amorphous SiO₂ film surface with an areal OH density of 4.1/nm², reaction [C7H5O2]* + Ru(tmm)(CO)3 → [C7H5O2]Ru(tmm)(CO)2* + CO (Ru(tmm)(CO)3 = tricarbonyl(trimethylenemethane)ruthenium) at a full inhibitor layer of benzoic acid (bound by PhCOOH + OH* → C7H5O2* + H2O; 3.4 per nm²), 1.45 nm² cell by r²SCAN+rVV10 (remark: one patch of a glass that a learned potential made; the slab has a lower form) -> Bader charge of the reacting O atom at the transition state -1.22 e, Bader charge of the reacting Ru atom at the transition state 0.89 e, Bader charge of the reacting C atom at the transition state 1.17 e
amorphous Ta₂O₅ surface with 4.7 OH per nm², after Ru(cymene)(chd) adsorption via H transfer from O-H* to chd, giving O-Ru(cymene)(chd·H)*, reaction Ru(cymene)(chd·H)* + H2 → RuH(cymene)(chd·H)* + H* (with that H on an atom that held the fragment), 1.27 nm² cell by r²SCAN+rVV10 (remark: one patch of a glass that a learned potential made; the slab has a lower form) -> Bader charge of the reacting O atom at the transition state -1.08 e, Bader charge of the reacting Ru atom at the transition state 0.84 e
amorphous HfO₂ film surface with an areal OH density of 6.7/nm², reaction O-[C3H9Si]* + LaCp3 → O-La(C5H5)2* + [C3H9Si]C5H5 (LaCp3 = tris(cyclopentadienyl)lanthanum) at a full inhibitor layer of (dimethylamino)trimethylsilane (bound by SiMe3(NMe2) + H* → SiC3H9* + C2H7N; 2.5 per nm²), 1.19 nm² cell by r²SCAN+rVV10 (remark: one patch of a glass that a learned potential made) -> Bader charge of the reacting O atom at the transition state -1.37 e, Bader charge of the reacting Si atom at the transition state 2.85 e, Bader charge of the reacting La atom at the transition state 1.91 e, Bader charge of the reacting C atom at the transition state -0.49 e
amorphous Al₂O₃ with an OH density of 7.2 nm⁻², functionalized through Ru(chd)(CO)₃ → Ru(chd)(CO)₂* + CO, chd = cyclohexadiene, reaction Ru(chd)(CO)2* + H2 → Ru(chd)(CO)2(H2) (which leaves the surface), 1.11 nm² cell by r²SCAN+rVV10 (remark: one patch of a glass that a learned potential made; the saddle may be that of another motion; the slab has a lower form) -> Bader charge of the reacting O atom at the transition state -1.40 e, Bader charge of the reacting Ru atom at the transition state 0.76 e
wurtzite CoO(0001) with 5.7 bridging OH per nm² (a model of cobalt's native oxide), reaction O-H* + Hf(NMe2)4 → O-Hf(NMe2)3* + HNMe2 (Hf(NMe2)4 = tetrakis(dimethylamido)hafnium) at a full inhibitor layer of ethanol (bound by EtOH + OH* → C2H5O* + H2O; 5.7 per nm²), less one molecule per cell,, 1.40 nm² cell by r²SCAN+rVV10 -> Bader charge of the reacting O atom at the transition state -1.30 e, Bader charge of the reacting H atom at the transition state 0.54 e, Bader charge of the reacting Hf atom at the transition state 2.49 e, Bader charge of the reacting N atom at the transition state -1.23 e
bare Cu(111), reaction [C2H3O2]* + CoCp(CO)2 → [C2H3O2]Co(C5H5)(CO)* + CO (CoCp(CO)2 = dicarbonyl(cyclopentadienyl)cobalt) at a full inhibitor layer of acetic acid (bound by AcOH → C2H3O2* + ½ H2; 6.7 per nm²), less one molecule per cell,, 1.48 nm² cell by r²SCAN+rVV10 (remark: its electronic state is in doubt) -> Bader charge of the reacting O atom at the transition state -1.24 e, Bader charge of the reacting Co atom at the transition state 0.93 e, Bader charge of the reacting C atom at the transition state 1.16 e
Cu₂O(100) surface bearing 5.6 bridging OH groups per nm², representing the native oxide of copper, reaction O-H* + hexyne → O-(hexyne·H)* (with one of the surface's O pulled off it and onto the C; hexyne = 3-hexyne), 1.43 nm² cell by r²SCAN+rVV10 -> Bader charge of the reacting O atom at the transition state -1.10 e, Bader charge of the reacting C atom at the transition state -0.25 e
hydroxylated hexagonal La₂O₃(0001) (10.0 OH/nm²), reaction Ru(tmm)(CO)3 → RuC7H6O3* (in which the surface's O-H bond parts; Ru(tmm)(CO)3 = tricarbonyl(trimethylenemethane)ruthenium) at a full inhibitor layer of aniline (bound by aniline + OH* → C6H6N* + H2O; 3.3 per nm²), 1.20 nm² cell by r²SCAN+rVV10 (remark: the inhibitors move aside, over an unknown barrier; the slab has a lower form; the surface has many forms, and lower ones may exist) -> Bader charge of the reacting O atom at the transition state -1.17 e, Bader charge of the reacting H atom at the transition state 0.58 e, Bader charge of the reacting C atom at the transition state 1.05 e